DFT results

Compound, Space group, Theory, Electron effective mass [m_e]
antifluorite dipotassium selenide, Fm3̄m, GLLB-SC, 0.41